TaBiBa2O6 [Amm2] was studied in LDA (remark: doubtful), where its conduction-band effective mass equals 1.52 mₑ.
InLiCs2Cl6 [P4/mmm] (+1.6% biaxial strain in the (001) plane) was studied in PBE, where its conduction-band effective mass equals 0.65 mₑ.